{"formula": "HfO₈Si₂Ti", "sg": "Pmmm", "case": "under biaxial strain of -4.5% in the (010) plane, other dimensions fixed", "xc": "PBEsol", "m_h* (harmonic average over directions) [m0]": 1.954, "strain energy per atom [meV/atom]": 96.98, "⟨σ_∥⟩ (tension positive) [GPa]": -38.97}
{"formula": "AlGaPSb", "sg": "P3m1", "case": "(0001)-plane biaxial strain: +3%", "xc": "PET-OMAD-S (machine-learned potential)", "strain energy per atom [meV/atom]": 15.60, "⟨σ_∥⟩ (tension positive) [GPa]": 3.291}
{"formula": "SiV", "sg": "Fm3̄m", "xc": "r2SCAN", "atomic volume [Å^3/atom]": 14.4}
{"formula": "YAl2GaO6", "sg": "R3", "xc": "PBEsol", "electron effective mass m* [m0]": 0.37}
{"formula": "AlLa₃O₉Ti₂", "sg": "P3̄m1", "xc": "PBE", "DOS near E_F (about ±0.4 eV) [states/eV per atom]": 0.389, "electron spin polarization in an energy window around E_F [%]": 12.59, "largest local spin magnetic moment μ_spin [μ_B]": 0.327}
{"formula": "Cd₂MgSe₃", "sg": "I4̄m2", "xc": "PET-OMAD-S (machine-learned potential)", "formation energy [eV per atom]": -0.78}
{"formula": "ordered Zr₀.₂₅Ti₀.₇₅O₂", "sg": "P2/m", "case": "(100)-plane biaxial strain: -3%", "xc": "PBE", "remark": "doubtful", "electron effective mass m* [m0]": 0.92}
{"formula": "CoFe₃Ni₅Pt₃", "sg": "Pmm2", "case": "(001)-plane biaxial strain: +3%", "xc": "PET-OMat-S (machine-learned potential)", "atomic volume [Å^3/atom]": 12.7}